DFT results

Q: What does DFT-PBE give for Au1 In1 Se2 (space group P3m1, #156)?
A: The lattice parameter along the a axis is 4.364 Å, the mass density is 6.503 g/cc and the nearest-neighbor distance averaged over all atoms is 2.612 Å.

Q: What does DFT (r2SCAN) give for a 2D sheet of Mn1 Sb2 Se2 Te2?
A: The electron affinity is 4.44 eV.

Q: What does hybrid DFT (HSE06) give for a 2D sheet of Sc2 Te3?
A: The theoretical energy band gap is 1.15 eV.

Task: estimate the optB88-vdW result for As5 Ni1 Os3 Sb3 (space group Pm, #6) (under biaxial strain of -3% in the (001) plane, other dimensions fixed).
Answer: average DOS within approximately ±0.4 eV of the Fermi level 0.255 states/eV per atom

Task: estimate the DFT-PBE result for ordered Ge0.625Si0.375 (space group Cm, #8) (uniaxial strain ε = -2% along [010]).
Answer: maximum first-shell Si–neighbour separation r_max 2.455 Å

Q: What does GFN1-xTB (tight binding) give for Ge3C (space group P-4m2)?
A: The B0 is 96 GPa.

Task: estimate the DFT-PBE result for double perovskite Cs2NaYCl6.
Answer: theoretical energy band gap 5.11 eV

Q: What does r²SCAN+D3(BJ) give for Bi1 Cu1 Li2 (space group Fm-3m, #225)?
A: The average DOS within approximately ±0.2 eV of the Fermi level is 0.299 states/eV per atom and the ⟨vF⟩ is 7.415 10⁵ m/s.

Q: What does DFT-PBE give for Al2 Cu1 Ni1 (space group P4/mmm, #123)?
A: The lowest optical phonon frequency at Γ (imaginary shown as negative) is 144.2 cm⁻¹.

Task: estimate the DFT-PBEsol result for Mg2Cd3S4Se (space group Imm2).
Answer: electron effective mass m* 0.29 m_0

Q: What does optB88-vdW give for Hf1 N4 Ti1 Zr2 (space group Cmme, #67) (remark: doubtful: it includes the strain energy of another functional's geometry)?
A: The ΔE relative to the I4/mmm configuration is -6.523 meV/atom.

Q: What does DFT-PBEsol give for Ge1 Hf1 O8 Si2 (space group Imm2, #44)?
A: The mass density is 6.313 g/cc, the nearest-neighbor distance averaged over all atoms is 1.814 Å, the lattice parameter along the a axis is 6.167 Å, the cell length b is 6.395 Å, the lattice parameter c is 5.806 Å and the average of the 6 shortest interatomic distances from the Hf site is 2.032 Å.